DFT results

the rutile RuO2(110)/orthorhombic KO(110) interface was studied in r2SCAN+rVV10 (remark: this method failed a lab check: work of separation), where its work of interfacial separation equals 1.59 J m-2.

Fm-3m TiN(100) on C2/m Ga2O3(100) was studied in r2SCAN+rVV10 (remark: this method failed a lab check: work of separation), where its work of interfacial separation equals 2.24 J m-2.

the tetragonal Hf3Te2(001)/cubic AlAs(100) interface was studied in r2SCAN+rVV10 (remark: this method failed a lab check: work of separation), where its work of interfacial separation equals 0.352 J m-2.

Within r2SCAN+rVV10, the tetragonal SnF4(001)/cubic InP(110) interface, fit 2 is found to have a work of interfacial separation of 0.408 J m-2, a shortest interfacial contact distance of 2.33 angstrom and an interfacial dipole of 1.59 eV.

the tetragonal CaMoO4(001)/hexagonal CdSe(11-20) interface was studied in r2SCAN+rVV10, where its work of interfacial separation equals 0.508 J m-2, its shortest interfacial contact distance equals 2.39 angstrom and its interfacial dipole equals -0.390 eV.

Within r2SCAN+rVV10, the hexagonal InGaO3(11-20)/hexagonal InN(11-20) interface is found to have a work of interfacial separation of 2.73 J m-2, a shortest interfacial contact distance of 1.92 angstrom and an interfacial dipole of -0.104 eV.

Within r2SCAN+rVV10, Pm-3m KMgF3(100) on F-43m HfPdSn(100) is found to have a work of interfacial separation of 0.584 J m-2, a shortest interfacial contact distance of 2.12 angstrom and an interfacial dipole of -1.40 eV.

Within r2SCAN+rVV10, the fcc Pt(111)/bcc Na(111) interface, fit 4 is found to have a work of interfacial separation of 2.19 J m-2, a shortest interfacial contact distance of 2.69 angstrom and a work function of Pt minus that of Na of 3.12 eV.